Calculated properties

Formula & System & Theory & Remark & Shortest Cl-Rh distance (adsorbate Cl, surface Rh) [Å] & Chlorine–hydrogen bond length in the adsorbate [Å] \\
\hline
HCl(ads) on N-precovered Rh(111) with an N areal density of 6.0 × 10^14 cm⁻² & 1.01 nm² cell & rev-vdW-DF2 & the layer has a lower arrangement that the search missed & 2.56 & 1.32 \\